At the PET-OMat-S (machine-learned potential) level, monoclinic HfO2 [P21/c] (+3% biaxial strain in the (100) plane) shows an elastic strain energy of 24.56 meV per atom and a mean in-plane normal stress in the tension-positive convention of 10.38 GPa.

According to PET-OMAD-S (machine-learned potential), SnSi7C8 [#156] ((0001)-plane biaxial strain: -0.8%) has an elastic strain energy of 2.306 meV per atom and a mean in-plane normal stress in the tension-positive convention of -4.185 GPa.

According to vdW-DF-C09, alpha-TiNBr (-3% strain applied along the [001] axis) has an elastic strain energy of 2.550 meV per atom and a uniaxial normal stress (compression negative) of -1.625 GPa.

According to PBE, AlN (aluminum nitride) ((11-20)-plane biaxial strain: -3%) has an elastic strain energy of 23.29 meV per atom and a mean in-plane normal stress in the tension-positive convention of -11.47 GPa.

At the SevenNet-l3i5 (machine-learned potential) level, zinc-blende InAs [F-43m] (+2.25% biaxial strain in the (110) plane) shows an elastic strain energy of 8.091 meV per atom and a mean in-plane normal stress in the tension-positive convention of 1.933 GPa.

At the PBEsol level, ZrHfGe2O8 [#119] ((001)-plane biaxial strain: -3%) shows an elastic strain energy of 26.29 meV per atom and a mean in-plane normal stress in the tension-positive convention of -12.28 GPa.

At the MACE-MPA-0+D3(BJ) (machine-learned potential) level, Y3Si6N11 [#100] ((001)-plane biaxial strain: -1.5%) shows an elastic strain energy of 6.195 meV per atom and a mean in-plane normal stress in the tension-positive convention of -5.750 GPa.

At the SevenNet-0 (machine-learned potential) level, MgZnSnO4 (magnesium zinc tin oxide) [#74] (under biaxial strain of +3% in the (001) plane, other dimensions fixed) shows an elastic strain energy of 19.18 meV per atom and a mean in-plane normal stress in the tension-positive convention of 7.898 GPa.

According to r2SCAN, Ga2AlSb3 [P3m1] (+2% biaxial strain in the (10-10) plane, other dimensions held) has an elastic strain energy of 9.285 meV per atom and a mean in-plane normal stress in the tension-positive convention of 2.446 GPa.

At the PET-OMAD-S+D3(BJ) (machine-learned potential) level, Hg2Cd2STe3 [#6] ((100)-plane biaxial strain: +2.4%) shows an elastic strain energy of 3.588 meV per atom and a mean in-plane normal stress in the tension-positive convention of 0.751 GPa.

According to PBEsol, Pb6S5Se [C2/m] (+3% biaxial strain in the (001) plane) has an elastic strain energy of 13.38 meV per atom and a mean in-plane normal stress in the tension-positive convention of 2.650 GPa.

At the PBEsol level, W2MoSi6 (tungsten molybdenum silicide) [#21] (+4.5% strain applied along the [100] axis) shows an elastic strain energy of 29.53 meV per atom and a uniaxial normal stress (compression negative) of 15.10 GPa.

According to PET-OMAD-S (machine-learned potential), MoPAs [#36] (+1.2% strain applied along the [100] axis) has an elastic strain energy of 1.123 meV per atom and a uniaxial normal stress (compression negative) of 2.031 GPa.

According to PBEsol, GaIn4P2As3 [#44] ((100)-plane biaxial strain: +2%) has an elastic strain energy of 7.788 meV per atom and a mean in-plane normal stress in the tension-positive convention of 2.320 GPa.

At the r2SCAN level, Al3NP2 [#156] ((0001)-plane biaxial strain: +3%) shows an elastic strain energy of 19.63 meV per atom and a mean in-plane normal stress in the tension-positive convention of 5.985 GPa.

According to MACE-MPA-0+D3(BJ) (machine-learned potential), marcasite-type RuP2 [Pnnm] (+1% uniaxial strain along [100]) has an elastic strain energy of 1.123 meV per atom and a uniaxial normal stress (compression negative) of 2.517 GPa.